c-Si, Zn_Si-Cuᵢ associate, charge 0, spin 1/2, about Cs symmetry, nucleus: Si with 4 Si at 2.36 to 2.37 Å, 3.82 Å from the atom with the most spin, mean of 2 alike; r2SCAN on HSE06 geometries (remark: the isotropic part lacks core polarization); isotropic ²⁹Si hyperfine coupling a -14.5 MHz; axial ²⁹Si hyperfine coupling b (A∥ = a + 2b) -3.91 MHz